First-principles data

- rock-salt zirconium monocarbide in Fm-3m, CB electrons: HSE06 with spin–orbit coupling 600 K Seebeck coefficient when doped to 1e+18 carriers per cubic centimeter -15 μV/K, 600 K Seebeck coefficient when doped to 1e+19 carriers per cubic centimeter -15 μV/K, 600 K Seebeck coefficient when doped to 1e+20 carriers per cubic centimeter -16 μV/K, 600 K Seebeck coefficient when doped to 1e+21 carriers per cubic centimeter -16 μV/K
- orthorhombic ZrTi₄N₆ in Cmcm: PBEsol energy below which phonons contribute half of the electrical resistivity at 77 K 18 meV
- orthorhombic CaInAlS₄ in Cmcm, absolute temperature 600 K: r²SCAN median phonon MFP for thermal transport 14 nm, median speed of heat-carrying phonons 2.5 km/s, median relaxation time τ of the heat carriers 5.2 ps
- σ-nickel diphosphate in P2₁/c, absolute temperature 600 K: r²SCAN+U median phonon MFP for thermal transport 11 nm, median speed of heat-carrying phonons 3.6 km/s, median relaxation time τ of the heat carriers 2.3 ps
- alpha-germanium monoselenide, absolute temperature 600 K: r²SCAN+rVV10 lattice contribution to the thermal conductivity parallel to a 0.70 W/(m·K), b-axis lattice thermal conductivity 4.1 W/(m·K), lattice thermal conductivity along the c axis 1.7 W/(m·K)
- Zn2GeSiN4 in I-4: r²SCAN Frohlich constant for electrons 0.581, polaron binding energy for electrons 52 meV, conduction-band polaron mass 0.30 m₀, mean polar LO phonon energy 89 meV
- orthorhombic AgCrZrS₄ in Imma: r²SCAN upper limit of the phonon spectrum 372 cm⁻¹, centroid of the phonon DOS 208 cm⁻¹, ΘD from the first moment of the phonon DOS 400 K, maximum phonon gap 0 cm⁻¹, zero-point vibrational energy (ZPVE) 38.8 meV/atom, mass-specific isochoric heat capacity at 298 K 0.417 kJ/(kg K)
- orthorhombic HgCdSe₂ in Pmn2₁: r²SCAN with spin–orbit coupling (remark: The undoped crystal's own electrons and holes change the coefficient by 10 μV/K or more up to 10¹⁸ per cm³ at 300 K, up to 10¹⁹ at 600 K and up to 10²⁰ at 900 K, and the second set's often at heavier doping and lower temperature too. Those values, of which some even have their sign reversed, hang on the gap, and on giving electrons and holes the same relaxation time. r2SCAN usually makes a gap too narrow. HSE06 gives these bands a gap of 0.56 eV) 300 K thermoelectric power (TEP) without doping -178 μV/K, 600 K thermoelectric power (TEP) without doping -121 μV/K, 900 K thermoelectric power (TEP) without doping -105 μV/K
- B1 cesium iodide, CB electrons: HSE06 with spin–orbit coupling 600 K Seebeck coefficient when doped to 1e+18 carriers per cubic centimeter -450 μV/K, 600 K Seebeck coefficient when doped to 1e+19 carriers per cubic centimeter -257 μV/K, 600 K Seebeck coefficient when doped to 1e+20 carriers per cubic centimeter -104 μV/K
- hexagonal NaSnN in P6₃mc: r²SCAN+rVV10 and r²SCAN (remark: signs depend on the cell's orientation) d15 coefficient 23.3 pC/N, d31 coefficient 0.1 pC/N, d33 coefficient 3.2 pC/N
- tetragonal Cu₂BeSiTe₄ in I-42m, absolute temperature 300 K: r²SCAN+rVV10 cubic anharmonicity of the forces at classical thermal amplitudes as a percentage of the harmonic term 19, percentage of the inverse lifetime of heat-carrying phonons due to four-phonon collisions 14, coherences' conductivity κC as a percentage of total lattice thermal conductivity 1
- L21 Rh₂CuSn: r²SCAN (remark: without LO-TO splitting) maximum zone-center phonon frequency (no LO-TO splitting) 210 cm⁻¹